Q: What does r2SCAN give for MgGeSb2 (Pna21)?
A: The mean electron mass is 0.36 electron masses.

Task: estimate the r2SCAN+rVV10 result for ordered W0.5Mo0.5O2 (Cm) (remark: doubtful).
Answer: mean electron mass 0.64 electron masses

Task: estimate the PBE result for HfSi2O6 (C222) (on the lattice of TiSi2O6).
Answer: mean electron mass 0.58 electron masses

Task: estimate the LDA result for GeTi3O8 (P312) (-3% uniaxial strain along [0001]).
Answer: mean electron mass 1.48 electron masses

Task: estimate the PBEsol result for ordered Hg0.5Zn0.5S (Cm) (-0.8% biaxial strain in the (001) plane).
Answer: mean electron mass 0.06 electron masses

Q: What does r2SCAN give for Ti2Si3C5 (P3m1) (remark: doubtful)?
A: The mean electron mass is 1.55 electron masses.

Task: estimate the PBE result for CdCO3 (R-3c) (on the lattice of MgCO3).
Answer: mean electron mass 0.69 electron masses

Task: estimate the PBEsol result for Na2HfMoO6 (R3) (+0.5% uniaxial strain along [1-100]) (remark: doubtful).
Answer: mean electron mass 0.59 electron masses

Q: What does r2SCAN give for HfSnSi2O8 (P3) (at 4 GPa)?
A: The mean electron mass is 0.85 electron masses.

Task: estimate the SCAN result for CaSO4 (F-43m) (at 3 GPa) (remark: doubtful: the differences between the cells may be largely numerical noise or rounding).
Answer: mean electron mass 0.72 electron masses

Q: What does GFN1-xTB (tight binding) give for WMo3S6Se2 (Cm) (+3% biaxial strain in the (100) plane) (remark: doubtful: it relaxed to a cell whose proportions differ from the given one's by over 8%)?
A: The mean electron mass is 0.82 electron masses.

Task: estimate the PBE result for GaAl2PAs2 (P3m1) (+0.75% uniaxial strain along [0001]).
Answer: mean electron mass 0.09 electron masses

Q: What does r2SCAN give for MgSnSiO5 (Amm2) (+2.4% uniaxial strain along [001], other dimensions held)?
A: The mean electron mass is 0.36 electron masses.

Q: What does PBE+D3 give for KAu3S2 (C2/m) (-1.5% biaxial strain in the (001) plane)?
A: The mean electron mass is 0.39 electron masses.

Q: What does PBEsol give for In2Ga2Al3P7 (I-4m2) (-3% uniaxial strain along [001], other dimensions held)?
A: The mean electron mass is 0.34 electron masses.

Q: What does r2SCAN give for Mo4S7Se (P3m1)?
A: The mean electron mass is 0.63 electron masses.

Task: estimate the PBE result for Na4SnO4 (P-1) (-1% uniaxial strain along [001]).
Answer: mean electron mass 0.38 electron masses

Q: What does vdW-DF-C09 give for InNbC2 (P63mc) (-1.2% biaxial strain in the (11-20) plane) (remark: doubtful: the gap is so narrow that the bands may be inverted)?
A: The mean electron mass is 0.69 electron masses.

Q: What does PW91 give for a sheet of SnPtS2Se2?
A: The mean electron mass is 0.53 electron masses.

Q: What does PBEsol+U give for ScCu2InO4 (C2/m) (+2% biaxial strain in the (010) plane)?
A: The mean electron mass is 0.44 electron masses.

Task: estimate the RPBE result for Sc2Al3BN6 (P3m1).
Answer: mean electron mass 0.69 electron masses

Q: What does rev-vdW-DF2 give for ordered W0.25Mo0.75S2 (P63/mmc)?
A: The mean electron mass is 0.92 electron masses.

Task: estimate the PBE result for Zn2GaAl3O8 (Cm).
Answer: mean electron mass 0.30 electron masses

Task: estimate the BLYP result for ordered Mg0.5Zn0.5O (Cm) (+4.5% uniaxial strain along [010]).
Answer: mean electron mass 0.27 electron masses

Task: estimate the LDA result for ordered W0.5Mo0.5Se2 (P-6m2) (+1.6% biaxial strain in the (0001) plane).
Answer: mean electron mass 0.52 electron masses

Q: What does PBE give for ordered Ga0.5Al0.5N (P3m1) (-2% biaxial strain in the (0001) plane)?
A: The mean electron mass is 0.25 electron masses.

Task: estimate the r2SCAN result for InGa3S4 (P3m1).
Answer: mean electron mass 0.55 electron masses

Task: estimate the PBE result for Mg4Zn3O7 (R-3m).
Answer: mean electron mass 0.33 electron masses

Q: What does GLLB-SC give for Ge4S2SeTe (Pm)?
A: The mean electron mass is 0.18 electron masses.

Q: What does PBE give for Mg4Bi2BrCl (P2/m) (remark: doubtful: the cells may differ in a second way, such as a distortion that only some of them made, so their differences needn't come from the stated change)?
A: The mean electron mass is 0.06 electron masses.

Q: What does r2SCAN give for Cu3VSe2S2 (Cmm2) (remark: doubtful)?
A: The mean electron mass is 1.67 electron masses.

Task: estimate the PBEsol+U result for Li2H2OS (Pm).
Answer: mean electron mass 0.51 electron masses